compound, symmetry, case, method, remark, net magnetization [Bohr magnetons per atom], measured
CrPbO3, Pm-3m, -, TPSS, not the ground state, 0.4, -
Sc2TiBiO6, R3, +2.4% biaxial strain in the (11-20) plane, PBEsol, -, 0.1, -
Mn3VO8, Pmmm, "ε_biax = +1.5% in the (010) plane, all other strains zero", PBE, doubtful, 0.3, -
Au3Co3Fe2, Pmmm, P = 8 GPa, PW91, -, 1.4, -
SmMn2Si2, I4/mmm, -, PBEsol+U, -, 1.9, -
Mg6CrNi3O12, R32, -, r2SCAN, -, 0.0, -
LiFeTiO4, C2, -, PBE0, -, 0.0, "LiFeTiO4 (spinel, Fd-3m): saturation moment per atom 0.011 μB (not the sample quenched from 1000 C)"
Ni4FeMnO8, F-43m, -, r2SCAN, -, 1.1, -